Simulation summary

Crystal  Symmetry  Functional  Volume [Å³ per atom]
CsPt2Se3  R-3m, No. 166  r²SCAN+rVV10  27.9